| Formula | Space group | System | Functional | Remark | Computed band gap [eV] | measured |
|---|---|---|---|---|---|---|
| BaAs2Te2Se6 | P-1 | (110) face, 4.3 Å film | PBEsol | - | 1.0 | - |
| Ta3Cr | P4/mmm | (110) surface, 8.9 Å film | HISS+SOC | - | 0.0 | - |
| Al2NP | Pmc2_1 | (110) face, 9.0 Å film | HISS | - | 3.1 | - |
| Ca2Mg10AlGa3 | C2 | - | HSE03 | - | 0.0 | - |
| Sn2SrCs2Se4 | C2/m | (010) face, 8.5 Å film | HSE06 | doubtful: the cells may differ in a second way, such as a distortion that only some of them made, so their differences needn't come from the stated change | 1.9 | - |
| TaBa3N3 | Cmcm | - | GW (G₀W₀@r²SCAN) | - | 1.1 | - |
| Na2KSb | Fm-3m | - | MS0 | - | 1.6 | band gap = 1.0 eV (cubic, p-type photocathode) |
| SrCuGe | I41md | (100) surface, 8.6 Å film | optB88-vdW | - | 0.0 | - |